ZrHf4S10 (C2/m, monoclinic); MACE-MPA-0+D3(BJ) (machine-learned potential); ΔE_f: -1.69 eV per atom
NaLi3Sb2Nb2O12 (R3); DFT (PBEsol) (remark: doubtful: it includes the strain energy of another functional's geometry); ΔE_f: -2.11 eV per atom